Computed values

Calculations on H2 adsorbed on Mo(110) precovered with 6.2 I per nm² (1.12 nm² cell) with r2SCAN+rVV10//rev-vdW-DF2 (remark: the same calculation in rev-vdW-DF2 missed its lab check on clean surfaces; it may split as it lands) yield an adsorption energy difference from the bare surface (positive if weaker) of 0.25 eV.
Calculations on Co(EtCp)2 adsorbed on Si-terminated CoSi2(111) precovered with 2.7 N(CH3)2 per nm² (1.49 nm² surface supercell) with rev-vdW-DF2 (remark: this method missed its lab check on clean surfaces; includes a transfer of charge that depends on the cell, and is probably overstated) yield an adsorption energy difference from the bare surface (positive if weaker) of 0.46 eV.